Calculated properties

Formula; System; Method; Remark; Result
amorphous Ga2O3; "Ga atom (with a share of the trapped electrons; neighbours O at 1.87, 1.87 and 1.88 Å; nearest metal Ga at 2.38 Å; 4.71 Å from the defect) at interstitial H (charge -1; as a hydroxyl; nearest metals Ga at 2.4 Å, Ga at 2.4 Å, Ga at 2.8 Å, Ga at 3.0 Å and Ga at 3.3 Å)"; r²SCAN; "such values missed their lab check; a learned potential made the glass; metals trap two of the electrons, and in HSE06 such forms are almost never as stable as charge +1; includes a lasting rearrangement of the glass"; "⁷¹Ga QCC (C_Q) -23.1 MHz; quadrupolar asymmetry 0.47"
amorphous InGaZnO4; "Ga atom (bonded to 5 O; to 4 O without the defect; 2.45 Å from the defect) at interstitial H (charge -1; as a hydroxyl; nearest metals Ga at 2.4 Å, Ga at 2.4 Å, Zn at 2.6 Å, Zn at 3.1 Å and Zn at 3.1 Å)"; HSE06 on r2SCAN geometries; "such values missed their lab check; a learned potential made the glass; metals trap two of the electrons, and in HSE06 such forms are almost never as stable as charge +1; includes a lasting rearrangement of the glass"; ⁷¹Ga QCC (C_Q) 21.6 MHz
non-crystalline In–Ga–Zn oxide with [In]:[Ga]:[Zn] = 2:1:1; Ga atom (bonded to 4 O at 1.79 to 1.88 Å), defect-free, quenched sample 5; r2SCAN with semicore states; "such values missed their lab check; a learned potential made the glass"; ⁷¹Ga QCC (C_Q) -15.8 MHz
amorphous In-Ga-Zn oxide (In:Ga:Zn = 1:2:1); Ga atom (bonded to 4 O at 1.82 to 1.86 Å), defect-free, quenched sample 2; r2SCAN with semicore states; "such values missed their lab check; a learned potential made the glass"; ⁷¹Ga QCC (C_Q) -16.8 MHz
non-crystalline In–Ga–Zn oxide with [In]:[Ga]:[Zn] = 2:1:2; "Ga atom (bonded to 5 O; 3.02 Å from the defect) at interstitial H (charge +1; as a hydroxyl; nearest metals In at 2.5 Å, Ga at 2.7 Å, In at 2.7 Å, In at 2.9 Å and Ga at 2.9 Å)"; r²SCAN; "such values missed their lab check; a learned potential made the glass"; "⁷¹Ga QCC (C_Q) -16.0 MHz; quadrupolar asymmetry 0.39"
Ga-Zn-O in the amorphous phase (Ga:Zn at. ratio 2:1); Ga atom (bonded to 4 O at 1.79 to 1.88 Å), defect-free, quenched sample 2; HSE06 on r2SCAN geometries; "such values missed their lab check; a learned potential made the glass"; ⁷¹Ga QCC (C_Q) 19.6 MHz
In-Ga-O in the amorphous phase (In:Ga at. ratio 1:1); "Ga atom (bonded to 6 O; 3.72 Å from the defect) at an O vacancy holding one H (charge -1; as H on metal; the missing O was bonded to 1 In and 2 Ga; nearest metals In at 1.5 Å, Ga at 1.7 Å, Ga at 2.7 Å, Ga at 3.5 Å and In at 3.7 Å)"; LAK on r2SCAN geometries; "such values missed their lab check; a learned potential made the glass; metals trap two of the electrons, and in HSE06 such forms are almost never as stable as charge +1"; ⁷¹Ga QCC (C_Q) -17.5 MHz
In-Ga-O in the amorphous phase (In:Ga at. ratio 3:1); Ga atom (bonded to 4 O at 1.83 to 1.91 Å), defect-free, quenched sample 1; LAK on r2SCAN geometries; "such values missed their lab check; a learned potential made the glass"; ⁷¹Ga QCC (C_Q) 13.8 MHz
non-crystalline In–Ga–Zn oxide with [In]:[Ga]:[Zn] = 1:3:2; Ga atom (bonded to 4 O at 1.82 to 1.86 Å), defect-free, quenched sample 3; r²SCAN; "such values missed their lab check; a learned potential made the glass"; "⁷¹Ga QCC (C_Q) -13.7 MHz; quadrupolar asymmetry 0.74"
amorphous In-Ga oxide (In:Ga = 1:5); "Ga atom (bonded to 5 O; 3.51 Å from the defect) at an O vacancy holding one H (charge +1; as H on metal; the missing O was bonded to 1 In and 3 Ga; nearest metals Ga at 2.0 Å, In at 2.3 Å, Ga at 2.4 Å, Ga at 2.9 Å and In at 3.6 Å)"; HSE06 on r2SCAN geometries; "such values missed their lab check; a learned potential made the glass"; ⁷¹Ga QCC (C_Q) 14.4 MHz
non-crystalline In–Ga–Zn oxide with [In]:[Ga]:[Zn] = 2:2:1; "Ga atom (bonded to 4 O; 2.32 Å from the defect) at interstitial H (charge +1; as a hydroxyl; nearest metals Ga at 2.3 Å, Ga at 2.4 Å, Ga at 2.6 Å, Zn at 2.7 Å and In at 2.7 Å)"; HSE06 on r2SCAN geometries; "such values missed their lab check; a learned potential made the glass"; ⁷¹Ga QCC (C_Q) 19.8 MHz
non-crystalline In–Ga–Zn oxide with [In]:[Ga]:[Zn] = 2:3:1; "Ga atom (bonded to 5 O; 2.40 Å from the defect) at an O vacancy holding two H (charge +2; as one H on metal and a hydroxyl; the missing O was bonded to 1 In and 2 Ga; nearest metals Ga at 2.0 Å, In at 2.0 Å, Ga at 2.5 Å, Zn at 3.5 Å and Ga at 3.5 Å)"; LAK on r2SCAN geometries; "such values missed their lab check; a learned potential made the glass"; ⁷¹Ga QCC (C_Q) -14.7 MHz
non-crystalline In–Ga–Zn oxide with [In]:[Ga]:[Zn] = 1:3:6; "Ga atom (bonded to 4 O; to 5 O without the defect; 1.84 Å from the defect) at an O vacancy (charge +2; the missing O was bonded to 1 Ga and 2 Zn; nearest metals Ga at 1.8 Å, Zn at 2.6 Å, Zn at 3.0 Å, Zn at 3.3 Å and Zn at 3.5 Å)"; LAK on r2SCAN geometries; "such values missed their lab check; a learned potential made the glass; includes a lasting rearrangement of the glass"; ⁷¹Ga QCC (C_Q) -12.4 MHz
non-crystalline In–Ga–Zn oxide with [In]:[Ga]:[Zn] = 3:1:2; "Ga atom (bonded to 6 O; 3.53 Å from the defect) at interstitial H (charge -1; as H on metal; nearest metals Zn at 1.7 Å, Ga at 1.8 Å, In at 2.6 Å, Ga at 3.2 Å and Zn at 3.2 Å)"; LAK on r2SCAN geometries; "such values missed their lab check; a learned potential made the glass; usually not the lowest form at this charge; the sign means little, as η is near 1"; ⁷¹Ga QCC (C_Q) 7.1 MHz
Ga-Zn-O in the amorphous phase (Ga:Zn at. ratio 5:1); "Ga atom (bonded to 4 O; to 5 O without the defect; 2.64 Å from the defect) at an O vacancy holding two H (charge +2; as one H on metal and a hydroxyl; the missing O was bonded to 2 Ga and 2 Zn; nearest metals Ga at 1.8 Å, Zn at 2.2 Å, Ga at 2.3 Å, Zn at 2.5 Å and Ga at 3.2 Å)"; HSE06 on r2SCAN geometries; "such values missed their lab check; a learned potential made the glass"; ⁷¹Ga QCC (C_Q) 24.1 MHz
amorphous In-Ga-Zn oxide (In:Ga:Zn = 3:1:1); "Ga atom (neighbours O at 1.88, 1.90, 1.93 and 2.03 Å; H at 1.66 Å; nearest metal Zn at 2.89 Å; 1.66 Å from the defect) at an O vacancy holding two H (charge 0; as two H on metals; the missing O was bonded to 3 In and 1 Ga; nearest metals Ga at 1.8 Å, In at 2.3 Å, In at 2.7 Å, In at 2.7 Å and In at 3.4 Å)"; HSE06 on r2SCAN geometries; "such values missed their lab check; a learned potential made the glass"; "⁷¹Ga QCC (C_Q) 5.2 MHz; quadrupolar asymmetry 0.40"